crystal, space group, system, method, remark, result
SrPd2Al, Pmmn, -, r2SCAN meta-GGA, -, unscreened plasma frequency 4.6 eV; root-mean-square Fermi velocity 0.74 ×10⁶ m/s; Fermi-level density of states g(E_F) summed over spin 0.33 per eV per atom; electron–phonon coupling constant λ 0.21; electron-phonon coupling parameter for transport 0.21; median phonon energy weighted by α_tr²F(ω)/ω 12 meV
BaCa2Y6O12, P-6, -, r2SCAN meta-GGA, -, Ba RMS displacement per axis at 0 K 0.039 angstrom; Ca RMS displacement per axis at 0 K 0.050 angstrom; Y RMS displacement per axis at 0 K 0.035 angstrom; O RMS displacement per axis at 0 K 0.058 angstrom
CaAg2MgF6, P2_1/c, -, r2SCAN meta-GGA, -, frequency of the highest phonon mode 524 cm^-1; highest long-wavelength LO phonon frequency ω_LO 524 cm^-1; phonon band centre 225 cm^-1; T_D derived from the average phonon frequency 432 K; widest gap in the phonon density of states 16 cm^-1; zero-point energy 41.9 meV atom⁻¹
BiRuO4, P2_1/c, -, r²SCAN and PBEsol+U, -, static relative permittivity 77.7
Ti3Ni4Sb4, I-42m, -, r2SCAN meta-GGA, -, single-crystal elastic constant C11 216 GPa; single-crystal elastic constant C12 83.7 GPa; single-crystal elastic constant C13 80.9 GPa; single-crystal elastic constant C33 209 GPa; single-crystal elastic constant C44 69.4 GPa; single-crystal elastic constant C66 74.0 GPa
Al2CTe, I-42d, for T = 300 K, r2SCAN meta-GGA, -, frequency below which phonons contribute 50% of κ_L in 100 nm grains 85 cm^-1; frequency below which phonons contribute 90% of κ_L in 100 nm grains 280 cm^-1
MnInGaO4, Imma, for T = 600 K, r²SCAN+U, -, Λ_median of heat-carrying phonons 68 nm; median speed of heat-carrying phonons 3.3 km s⁻¹; median lifetime of heat-carrying phonons 17 ps
CaAl2Ge2, P-3m1, -, r²SCAN + spin-orbit coupling, "The undoped crystal's own electrons and holes change the coefficient by 10 μV/K or more up to 10²⁰ per cm³ at 300 K, up to 10²⁰ at 600 K and up to 10²⁰ at 900 K, and the second set's often at heavier doping and lower temperature too. Those values, of which some even have their sign reversed, hang on the overlap, and on giving electrons and holes the same relaxation time. r2SCAN can close a real gap. HSE06 gives these bands no gap", undoped Seebeck coefficient at room temperature in the density-of-states scattering model -26 μV/K; undoped Seebeck coefficient at 600 K in the density-of-states scattering model -33 μV/K; undoped Seebeck coefficient at 900 K in the density-of-states scattering model -40 μV/K